DFT results

At the PBE level, WSn2 in P6_422 shows an enthalpy of formation of 0.51 eV per atom.
According to PBE, ScPb2TaS6 in Fm-3m has an enthalpy of formation of -0.80 eV per atom.